r2SCAN meta-GGA gives an O vacancy in the interface region of SiO2 on Si(001), model 3 (5.7 Å into the amorphous SiO2 from interface 1, total charge 0, reaction: Si-Si + NH3 → Si-NH2 + H-Si) (remark: one path at one site in one model; an end point may not be fully relaxed; may include a change elsewhere in the stack; more than one step, with one saddle converged; not checked against measurements) an energy of the transition state relative to the neutral site alone and NH3 in the gas of 0.73 eV.